Q: What does LDA on r²SCAN+rVV10 geometries give for an unsupported 6-cation-layer ZrO2 (101) slab cleaved from the tetragonal P42/nmc phase (Miller indices w.r.t. a = 3.6, b = 3.6, c = 5.2 Å, 1 by 2 supercell, clean, 1 V_O and 2 La_Zr per 91 Å², subsurface dopants (cation layer 2)) (remark: not checked against measurements)?
A: The dopant solution energy (source: hexagonal La2O3, sink: monoclinic ZrO2) is -0.402 eV per La and the doping-induced change in the vacuum level difference (dopant-side surface minus opposite surface) is -0.78 eV.

Q: What does r²SCAN on r²SCAN+rVV10 geometries give for a free-standing (111) slab of monoclinic (P21/c) HfO2 with 6 cation layers (clean surfaces, 2 La substituting for Hf and 1 O vacancy per 49 Å² cell, dopants in the surface cation layer) (remark: not checked against measurements)?
A: The dopant solution energy (source: hexagonal La2O3, sink: monoclinic HfO2) is -0.791 eV per La and the doping-induced change in the vacuum level difference (dopant-side surface minus opposite surface) is -0.63 eV.